{"compound": "Ti8Si3N10", "space_group": "R3m", "method": "r2SCAN", "V/N [Å³ per atom]": 10}